## NbTiGe (I4/mmm), on the lattice of HfTiGe
SevenNet-l3i5 (machine-learned potential) results
lowest optical phonon frequency at Γ (imaginary shown as negative): 86.41 cm⁻¹

## monoclinic Cs₂CaCd₂S₄ (C2/m)
r2SCAN results
remark: without LO-TO splitting
ω_max(Γ): 295 cm⁻¹

## tetragonal Ba₂SrNSb (P4/mmm)
PET-MAD-S 1.6+D3(BJ) (machine-learned potential) results
ΔH_f: -1.11 eV per atom

## tetragonal AgScSiSe₄ (I-4)
r2SCAN+SOC results
ΔH_f: -0.86 eV per atom